{"formula": "the gas-phase dissociation CoCp2 → CoCp + Cp", "xc": "r2SCAN-D4//ωB97X-D3(BJ)", "remark": "not checked against measurements; a ground state's spin is unsure", "0 K bond dissociation energy [eV]": 3.98}
{"formula": "interstitial H in amorphous In-Ga-Zn-O with an In:Ga:Zn atomic ratio of 1:3:2", "case": "168-atom sample no. 7", "xc": "HISS + transition-state theory with r2SCAN prefactors", "remark": "a learned potential made the glass; the activation energy is too high, to judge by measurements", "Ea of defect diffusion in charge state +1, 100–400 °C [eV]": 1.08, "common logarithm of the pre-exponential diffusion constant D₀ in cm² s⁻¹, charge state +1, 100 to 400 °C": -2.1}
{"formula": "clean (110) surface of molybdenum", "case": "reaction SiH3(NiPr2) → SiH3* + NiPr2* (SiH3(NiPr2) = (diisopropylamino)silane) at a full inhibitor layer of butanethiol (bound by BuSH → C4H9S* + ½ H2; 5.9 per nm²), 1.54 nm² cell, gas at 10 Pa", "xc": "transition-state theory on r2SCAN+rVV10", "remark": "not checked against measurements; a structure isn't fully relaxed; from a constrained structure, not a true saddle; the final products' energy is unknown; the inhibitors move aside, over an unknown barrier; with estimated vibrations", "log10 of the net rate per site in s⁻¹ at 150 °C, ignoring competing reactions": -68.2, "log10 of the net rate per site in s⁻¹ at 250 °C, ignoring competing reactions": -55.5, "log10 of the net rate per site in s⁻¹ at 350 °C, ignoring competing reactions": -46.8}
{"formula": "SiH₂N(CH₃)₂* dissociation into N(CH₃)₂* and SiH₂* on the Ni/Si-terminated NiSi(111) surface", "xc": "r2SCAN+rVV10//rev-vdW-DF2", "remark": "not checked against measurements", "ΔE_rxn (species adsorbed separately) [eV]": 0.07}
{"formula": "clean amorphous InGaZnO₄ surface", "case": "surface In atom (bonded to 4 O; 0.7 Å below the adsorbate-free surface's top heavy atom) beside reacted GaEt3 (split into C4H10Ga (on O) and C2H5 (on Ga)), coverage 0.86 per nm²", "xc": "r2SCAN ΔSCF on r2SCAN+rVV10 geometries", "remark": "its lab check passed, but had no case like this; one small patch, and a learned potential made the glass; its calibration, in a metal, may not carry over; other products may be lower", "In 3d5/2 BE (vs. E_vac of the adsorbate-free surface, one-point calibration to experiment) [eV]": 450.66}
{"formula": "gas-phase ion-pair formation e⁻ + ZnH(OtBu) → Zn(OtBu)⁺ + H⁻ + e⁻", "xc": "ωB97M-V//ωB97X-D3(BJ)", "remark": "not checked against measurements", "thermochemical threshold at 0 K [eV]": 10.73}
{"formula": "gaseous InCl2(OMe)", "case": "name: dichloro(methoxo)indium", "xc": "ωB97M-V//ωB97X-D3(BJ)", "O 2p component of the MO emptied upon vertical ionization [%]": 75, "H 1s component of the MO emptied upon vertical ionization [%]": 13, "C 2p component of the MO emptied upon vertical ionization [%]": 6, "RMS radius of the orbital vacated by vertical ionization [angstrom]": 1.4}
{"formula": "an isolated pair of neutral Mo and W atoms", "case": "lowest electronic state found, head-on collision, by centre-of-mass energy", "xc": "scalar-relativistic PBE0", "remark": "not checked against measurements", "distance of closest approach r0 at E = 300 eV [angstrom]": 0.936, "distance of closest approach r0 at E = 1000 eV [angstrom]": 0.710, "distance of closest approach r0 at E = 3000 eV [angstrom]": 0.523}
{"formula": "amorphous Al2O3 with 7.2 OH per nm²", "case": "MoCl5 adsorbed on a full inhibitor layer of butyl(dimethylamino)dimethylsilane (bound by SiMe2(nBu)(NMe2) + H* → SiC6H15* + C2H7N; 2.7 per nm²), 1.11 nm² cell, gas at 10 Pa", "xc": "transition-state theory on HSE06-D3(BJ)//r2SCAN+rVV10", "remark": "not checked against measurements; one patch of a glass that a learned potential made; the slab has a lower form; with estimated vibrations", "log10(θ) at adsorption-desorption equilibrium for the intact molecule, 400 °C, reactions ignored": -8.2}
{"formula": "aqueous cleavage of the Si-Si bond of SiH2(OH)-SiH2BH3⁻ (a cluster model of boron-doped silicon) by water", "case": "3 further explicit waters, in pure water, direct path with no adduct", "xc": "LC-ωPBE-D3(BJ)/SMD//B3LYP-D4", "remark": "this method missed its lab check", "overall free-energy barrier ΔG‡ (25 °C, largest climb from the reactants or any earlier minimum) [kJ/mol]": 188.8, "per-bond log10 TST rate (rate in s⁻¹) in water alone at T = 25 °C": -20.3}
{"formula": "α-cristobalite SiO2(101) with 4.9 single silanols per nm²", "case": "C atom (in C4H12NO3Si; bonded to 3 H and Si; one of 2 alike) of the adsorbed product of the step O-SiMe2(NMe2)* + O3 → O-SiMe2(NMeCH2-OOOH)* (earlier: SiMe2(NMe2)2 binds at O-H and loses NMe2 as HNMe2), coverage 0.61 per nm²", "xc": "r2SCAN on r2SCAN+rVV10 geometries", "remark": "the product may have lower forms", "ground-state Bader charge of C [e]": -0.88, "q_Bader(C) with the core hole (hole charge included) [e]": -1.42, "Bader electron gain ΔN of the adsorbate in response to core ionization (overestimates the transferred charge)": 0.08, "initial-state C 1s CLS range over like atoms (max − min) [eV]": 0.25}
{"formula": "CoSi₂(111) (bare, Si-Co-Si termination)", "case": "surface Si atom (bonded to 3 Co and 2 Si, and to N and Sn of the adsorbate; 0.1 Å above the adsorbate-free surface's top heavy atom) beside intact adsorbed Sn(NMe2)4, coverage 0.91 per nm²", "xc": "RPBE ΔSCF on r2SCAN+rVV10 geometries", "remark": "its lab check passed, but had no case like this; partly dissociated, with a bond stretched by over 18%; at best metastable, as a reacted form is lower", "EB(Si 2p3/2) (EF = 0, calibrated to one experimental line) [eV]": 99.60, "Si 2p3/2 BE shift from the substrate signal [eV]": 0.10}